DFT results

Task: estimate the transition-state theory on r2SCAN+rVV10 result for the reaction H* + H* → H2(g) (recombinative desorption) at the two atoms of the upper terrace's last dimer (Ge-H and Ge-H) on otherwise clean Si(001)-(2×1) with rebonded SB step edges (4.73 nm² cell) (remark: this method missed its lab check on barriers; the steps were kept buckled, though a level form with spins is lower in some methods).
Answer: log10 of k in 1/s for the activated step at a temperature of 400 °C 0.2, log10 of k in 1/s for the activated step at a temperature of 600 °C 3.4, log10 of k in 1/s for the activated step at a temperature of 800 °C 5.4 and log10 of k in 1/s for the activated step at a temperature of 1000 °C 6.8

Task: estimate the transition-state theory on r2SCAN+rVV10 result for the reaction SiH2Cl2(g) → SiHCl2* + H* (dissociative adsorption) at facing atoms of two dimer rows (bare Si and bare Si) on clean Si(001)-(2×1) (2.36 nm² cell) (remark: this method missed its lab check on barriers; a state with two lone dangling bonds may have a lower, spin-polarized form).
Answer: log10 of the rate constant in s⁻¹ from the adsorbed state at 800 °C 11.7 and log10 of the rate constant in s⁻¹ from the adsorbed state at 1000 °C 11.8

Q: What does transition-state theory on ωB97M-V//r2SCAN+rVV10 give for the reaction O-H* + Ru(EtCp)(dmpd) → O-Ru(EtCp)* + Hdmpd (first ligand exchange; dmpd = 2,4-dimethylpentadienyl) on low-cristobalite SiO2(101) with 4.9 single silanol groups per square nanometre (1.63 nm² cell) (remark: r2SCAN+rVV10 missed its lab check on barriers; the products lie above the transition state)?
A: The log10 of the rate constant in s⁻¹ from the adsorbed state at 100 °C is -2.1, the log10 of the rate constant in s⁻¹ from the adsorbed state at 200 °C is 1.1, the log10 of the rate constant in s⁻¹ from the adsorbed state at 300 °C is 3.3 and the log10 of the rate constant in s⁻¹ from the adsorbed state at 400 °C is 4.7.